At the HSE06 level, Cs2HgSnS4 (C2/m) shows a calculated band gap of 2.74 eV.
At the r2SCAN level, the (10-14) facet of SrSnS2 (R-3m) shows a surface energy of 0.24 J/m².
At the r2SCAN level, GeB2O4 (Pbcn) shows a density of 3.44 g/cm³, an energy above competing phases of 107 meV/atom and a cohesive energy of 6.05 eV/atom.
According to r2SCAN+rVV10, RbScAl4CTeSe5 (Cm) has a shear modulus of 32 GPa and a Young's modulus of 83 GPa.
At the r2SCAN level, K6TaNb5O18 (Pm) shows a density of 4.99 g/cm³ and a cohesive energy of 6.01 eV/atom.
At the PBEsol level, CeZr2C2N (P4/nmm) shows a shear modulus of 118 GPa and a Young's modulus of 294 GPa.
According to HSE06, TiSnO4 (P2/c) has a calculated band gap of 4.36 eV.
According to PET-MAD corrected by r2SCAN, by heating in classical dynamics, Sc2NbAlC2 (P63/mmc) (temperature: 1600) has a temperature of its mean structure's first change of symmetry in dynamics under a potential corrected by DFT of 450 K.
At the r2SCAN level, the (0001) surface of Bi2O3 (R3) (remark: may be polar) shows a surface energy of 0.47 J/m².
At the r2SCAN+rVV10 level, Cs4In3AlSi2P8 (C2) shows a volume of 27.7 Å³ per atom.
At the r2SCAN level, Co2Pt9 (P-3m1) shows a formation energy of -0.05 eV per atom.
According to r2SCAN, Hf2GeAs (P6_3/mmc) has a bulk modulus of 126 GPa.
At the r2SCAN+rVV10 level, SO3 (P2_1/c) shows a bulk modulus of 17 GPa.
According to r2SCAN, a neutral Va_C center in Hf2TiNb4C5 (P-3m1) has a change of the net moment by a vacancy of 0.00 μB.
At the r2SCAN+rVV10 level, AgSb4Te4F30 (I-4) (remark: the magnetic order is undecided) shows a net magnetic moment of 0.03 μB per atom.
At the r2SCAN+rVV10 level, K2HgCd2Te4 (C2/c) shows a volume of 34.9 Å³ per atom.
According to r2SCAN+rVV10, YBi2Cu2O4 (I4/mmm) has a density of 7.93 g/cm³, an energy above competing phases of 295 meV/atom, a cohesive energy of 4.67 eV/atom and a states at Fermi level of 0.11 per eV per atom.
According to r2SCAN, the (01-1) facet of Na8GaAl4HSi6BO26F (P1) (remark: may be polar) has a surface energy of 1.09 J/m².
According to r2SCAN+U, spinel CoMn2O4 has a calculated least direct gap of 1.43 eV.
According to r2SCAN+rVV10, Ba3H2Si2O6 (Pmn2_1) has a bulk modulus of 30 GPa.
According to r2SCANh, Ga32As8P23N (I222) has a formation energy of -0.51 eV per atom.
At the r2SCAN level, Mo2N (C2/m) shows a shear modulus of 149 GPa and a Young's modulus of 386 GPa. In experiments on Mo2N (fcc, Fm-3m), the Young's modulus is 401 GPa (film, nanoindentation).
According to r2SCAN, SrPb2In2O8 (P21/m) has a volume of 14.7 Å³ per atom.
According to HSE06, Li2SrO2 (P-3m1) has a formation energy of -2.17 eV per atom.